First-principles data

| compound | symmetry | case | theory | remark | result |
|---|---|---|---|---|---|
| α-cristobalite SiO2(101) with 4.9 single silanols per nm² | - | those unreacted O-H bonds that were held in place (1 per cell) around the step O-SiMe3* + BCl3 → O-BCl2* + SiMe3Cl (earlier: SiMe3(NMe2) binds at O-H and loses NMe2 as HNMe2), 1.6 nm² cell | finite-field PBEsol | not checked against measurements; each bond is taken as a local mode | pre-reaction IR intensity summed over their stretching modes, with the field perpendicular to the surface 2 km/mol |
| single Nb atom adsorbed on Fe(100) | - | - | r2SCAN+rVV10 | this method missed its lab check on barriers; functionals disagree on its spin | surface migration energy by the hopping mechanism, easiest direction 0.522 eV; Ea (exchange mechanism, adatom with surface atom) 0.938 eV |
| zirconium silicate | I4_1/amd, #141 | complex of a P atom occupying a Si lattice site and an Y atom occupying a Zr lattice site, charge 0, atom: O with 1 P at 1.53 Å, 1 Zr at 2.23 Å and 1 Y at 2.44 Å, 1.5 Å from the defect | HSE06 ΔSCF on r2SCAN geometries | such values missed their lab check | O 1s core-level shift relative to the perfect crystal 0.91 eV |
| La,H-codoped monoclinic HfO2 (P21/c) with La on 3.12% of cation sites and H on 1.56% of anion sites | - | stress-free, Hf31LaO63H SQS supercell, one configuration | HSE06 on r2SCAN+rVV10 geometries | not checked against measurements | highest occupied level relative to that of the polar Pca2_1 phase, aligned at the anions 0.05 eV; E_CBM − E_CBM(polar Pca21 phase), aligned at the anions -0.10 eV |
| amorphous SiO2 with one OH group per six Si atoms (Si36O75H6 model) | - | reaction Si-OH + H2S → Si-SH + H2O of one molecule with one Si-OH bond, for a single site chosen for its low-energy transition state, bond length 1.61 Å, the Si under attack bound to 4 O and the departing O to 1 H and 1 Si at 119° to that bond | r2SCAN+rVV10 | not checked against measurements; the glass is a bond-switching model | energy of the molecular precursor state relative to the gas-phase molecule plus the empty glass -0.47 eV |
| [Fe(H2O)6]^3+ + C7H6N2 <=> [Fe(C7H6N2)(H2O)5]^3+ + H2O (aqueous) | - | ligand, in any protonation state: benzimidazole | ωB97M-V/SMD//B3LYP-D4 with 12 explicit outer waters | this method missed its lab check; the method's mean absolute error on like measurements is 2.5 log units | lg K for complex formation at 25 °C 5.1; ΔrG° at 25 °C -29.1 kJ mol⁻¹ |
| the aqueous cleavage of the Si-N bond of SiF3-N(CH3)SiH3 (a cluster model of SiCN) by H3PO4 | - | 3 further explicit waters, etchant at 1 mol/L, associative path | PBE0-D3(BJ)/SMD//B3LYP-D4 | this method missed its lab check | Gibbs energy change ΔG for forming the prereaction complex from the separated reactants at 25 °C 29.8 kJ mol⁻¹; Gibbs free energy of the first transition state (Si-O bond formation) relative to the separated reactants at 25 °C 38.9 kJ mol⁻¹; relative free energy ΔG of the adduct IM1 at 25 °C (separated reactants taken as zero) 17.0 kJ mol⁻¹; Gibbs free energy of the second transition state (H transfer) relative to the separated reactants at 25 °C 27.0 kJ mol⁻¹; Gibbs free energy of the second intermediate (adduct) relative to the separated reactants at 25 °C -15.3 kJ mol⁻¹; TS3 free energy referenced to the free reactants (Si-O bond making, 25 °C) 14.7 kJ mol⁻¹ |
| F-modified H-Si(110) (originally one H on each top Si, 2.4 F/nm² in place of H) | - | recoil ejection of SiF from the surface, COM kick to SiF along the outward normal, 3 Si-Si bonds to slab, group's Si at depth 1.31 Å from topmost atom, A_cell = 1.25 nm², T = 0 K | r2SCAN+rVV10 on r2SCAN geometries | the same calculation in r2SCAN missed its lab check on differences between elements' cohesive energies | energy cost of removing a neutral SiF group with both fragment and surface held rigid 6.79 eV |